a-InGaZnO<sub>4</sub> at a low density of 5.53 g/cm³, O atom (bonded to 2 In and 1 Zn; 3.93 Å from the defect) at an O vacancy holding one H (charge -1; as H on metal; the missing O was bonded to 2 In and 1 Zn; nearest metals In at 2.0 Å, In at 2.1 Å, Zn at 2.7 Å, Zn at 3.5 Å and In at 3.6 Å) by LAK on r2SCAN geometries (remark: such values missed their lab check; a learned potential made the glass; it may ionize in a larger cell; metals trap two of the electrons, and in HSE06 such forms are almost never as stable as charge +1) -> quadrupole coupling C_Q of ¹⁷O 4.38 MHz